{"formula": "β-Ga2Se3", "sg": "Cc, monoclinic", "case": "Ca at the Ga position (Ca_Ga) (site 2 of 2), 1 in 20", "xc": "HSE06", "lattice constant a [Å]": 6.814, "unit-cell parameter b [Å]": 11.95, "lattice parameter c [Å]": 6.698, "average distance from the dopant site to its 4 nearest neighbors [Å]": 2.815, "atomic volume change ΔΩ/Ω0 [%]": 1.912}
{"formula": "CdZn2STe2", "sg": "P3m1, trigonal", "case": "Se at the S position (Se_S), 1 in 9", "xc": "r2SCAN", "lattice constant a [Å]": 4.282, "lattice parameter c [Å]": 10.42, "average distance from the dopant site to its 4 nearest neighbors [Å]": 2.614, "atomic volume change ΔΩ/Ω0 [%]": 0.481}